First-principles data

r²SCAN + SOC predicts that the lithium thallium silver fluoride LiTl2AgF8 [P-1] has a valence spin splitting of 0.00 meV, a valence spin splitting coefficient α of 0.00 eV Å, a conduction spin splitting of 0.00 meV and a conduction spin splitting coefficient α of 0.00 eV Å.
r²SCAN + SOC predicts that Li2GeSeS2 [Cmc21] has a valence spin splitting of 0.00 meV and a conduction spin splitting of 18 meV.
r²SCAN + SOC predicts that TlGeF3 [P21/m] has a valence spin splitting of 0.00 meV, a valence spin splitting coefficient α of 0.00 eV Å, a conduction spin splitting of 0.00 meV and a conduction spin splitting coefficient α of 0.00 eV Å.
r²SCAN + SOC gives Ag2AlSbS4 [P1] a valence spin splitting of 42 meV and a conduction spin splitting of 84 meV.
r²SCAN + SOC predicts that Ca4H6O [P42/nmc] has a valence spin splitting of 0.00 meV, a valence spin splitting coefficient α of 0.00 eV Å, a conduction spin splitting of 0.00 meV and a conduction spin splitting coefficient α of 0.00 eV Å.
r²SCAN + SOC predicts that Cs2KAs [P63/mmc] has a valence spin splitting of 0.00 meV, a valence spin splitting coefficient α of 0.00 eV Å, a conduction spin splitting of 0.00 meV and a conduction spin splitting coefficient α of 0.00 eV Å.
r²SCAN + SOC gives Cs2Sb4O11 [C2/m] a valence spin splitting of 0.00 meV, a valence spin splitting coefficient α of 0.00 eV Å, a conduction spin splitting of 0.00 meV and a conduction spin splitting coefficient α of 0.00 eV Å.
r²SCAN + SOC predicts that phenacite (Be2SiO4) has a valence spin splitting of 0.00 meV, a valence spin splitting coefficient α of 0.00 eV Å, a conduction spin splitting of 0.00 meV and a conduction spin splitting coefficient α of 0.00 eV Å.
r²SCAN + SOC gives AgPS [Pnma] a valence spin splitting of 0.00 meV, a valence spin splitting coefficient α of 0.00 eV Å, a conduction spin splitting of 0.00 meV and a conduction spin splitting coefficient α of 0.00 eV Å.
r²SCAN + SOC predicts that CsKAu2 [Amm2] has a valence spin splitting of 160 meV and a conduction spin splitting of 48 meV.
r²SCAN + SOC gives CdCs4Ge2O7 [P-1] a valence spin splitting of 0.00 meV, a valence spin splitting coefficient α of 0.00 eV Å, a conduction spin splitting of 0.00 meV and a conduction spin splitting coefficient α of 0.00 eV Å.
r²SCAN + SOC gives the rubidium vanadium sulfide RbVS3 [Cmc21] a valence spin splitting of 5 meV, a valence spin splitting coefficient α of 0.06 eV Å and a conduction spin splitting of 0.00 meV.
r²SCAN + SOC gives Tl3CoN6O12 [Fm-3] a valence spin splitting of 0.00 meV, a valence spin splitting coefficient α of 0.00 eV Å, a conduction spin splitting of 0.00 meV and a conduction spin splitting coefficient α of 0.00 eV Å.
r²SCAN + SOC predicts that the lithium barium rhenium nitride LiBa2ReN4 [P21/m] has a valence spin splitting of 0.00 meV, a valence spin splitting coefficient α of 0.00 eV Å, a conduction spin splitting of 0.00 meV and a conduction spin splitting coefficient α of 0.00 eV Å.
r²SCAN + SOC gives the cesium thallium niobium sulfide CsTl2NbS4 [I-42m] a valence spin splitting of 0.00 meV, a valence spin splitting coefficient α of 0.19 eV Å and a conduction spin splitting of 300 meV.
r²SCAN + SOC gives KGeBr3 [P21/m] a valence spin splitting of 0.00 meV, a valence spin splitting coefficient α of 0.00 eV Å, a conduction spin splitting of 0.00 meV and a conduction spin splitting coefficient α of 0.00 eV Å.
r²SCAN + SOC gives AgKTeBr6 [P312] a valence spin splitting of 35 meV and a conduction spin splitting of 250 meV.
r²SCAN + SOC predicts that C44H32 [P-1] has a valence spin splitting of 0.00 meV, a valence spin splitting coefficient α of 0.00 eV Å, a conduction spin splitting of 0.00 meV and a conduction spin splitting coefficient α of 0.00 eV Å.
r²SCAN + SOC gives Bi14O24S [Cm] a valence spin splitting of 22 meV, a valence spin splitting coefficient α of 0.13 eV Å, a conduction spin splitting of 0.00 meV and a conduction spin splitting coefficient α of 0.12 eV Å.
r²SCAN + SOC predicts that the protactinium manganese hydride PaMnH6 [R-3m] has a valence spin splitting of 0.00 meV, a valence spin splitting coefficient α of 0.00 eV Å, a conduction spin splitting of 0.00 meV and a conduction spin splitting coefficient α of 0.00 eV Å.
r²SCAN + SOC predicts that K2HF [R-3m] has a valence spin splitting of 0.00 meV, a valence spin splitting coefficient α of 0.00 eV Å, a conduction spin splitting of 0.00 meV and a conduction spin splitting coefficient α of 0.00 eV Å.
r²SCAN + SOC gives AcBrCl2 [Pm] a valence spin splitting of 5 meV, a valence spin splitting coefficient α of 0.14 eV Å and a conduction spin splitting of 0.00 meV.
r²SCAN + SOC gives BaLaGaO4 [P212121] a valence spin splitting of 34 meV, a valence spin splitting coefficient α of 0.17 eV Å and a conduction spin splitting of 0.00 meV.
r²SCAN + SOC predicts that C30H32Cl2Cu2N6O2S2 [C2/m] has a valence spin splitting of 0.00 meV, a valence spin splitting coefficient α of 0.00 eV Å, a conduction spin splitting of 0.00 meV and a conduction spin splitting coefficient α of 0.00 eV Å.
r²SCAN + SOC gives the calcium bismuth nickel oxide CaBi2NiO6 [P21/c] a valence spin splitting of 0.00 meV, a valence spin splitting coefficient α of 0.00 eV Å, a conduction spin splitting of 0.00 meV and a conduction spin splitting coefficient α of 0.00 eV Å.
r²SCAN + SOC gives the potassium silver chloride KAgCl2 [P21/c] a valence spin splitting of 0.00 meV, a valence spin splitting coefficient α of 0.00 eV Å, a conduction spin splitting of 0.00 meV and a conduction spin splitting coefficient α of 0.00 eV Å.
r²SCAN + SOC gives Mg2P2Se6 [C2/m] a valence spin splitting of 0.00 meV, a valence spin splitting coefficient α of 0.00 eV Å, a conduction spin splitting of 0.00 meV and a conduction spin splitting coefficient α of 0.00 eV Å.
r²SCAN + SOC predicts that Cu2SiSeS2 [Imm2] has a valence spin splitting of 2 meV, a valence spin splitting coefficient α of 0.11 eV Å and a conduction spin splitting of 0.00 meV.
r²SCAN + SOC gives intermetallic Zr3Ni4Bi4 [I-42m] a valence spin splitting of 41 meV, a valence spin splitting coefficient α of 0.56 eV Å, a conduction spin splitting of 0.00 meV and a conduction spin splitting coefficient α of 0.08 eV Å.
r²SCAN + SOC predicts that Rb2O2H2SeCl4 [Cmc21] has a valence spin splitting of 0.00 meV and a conduction spin splitting of 0.00 meV.
r²SCAN + SOC gives the strontium palladium hafnium oxide Sr2PdHfO6 [Fm-3m] a valence spin splitting of 0.00 meV, a valence spin splitting coefficient α of 0.00 eV Å, a conduction spin splitting of 0.00 meV and a conduction spin splitting coefficient α of 0.00 eV Å.
r²SCAN + SOC predicts that Sr2H3F [Pmc21] has a valence spin splitting of 0.00 meV and a conduction spin splitting of 0.00 meV.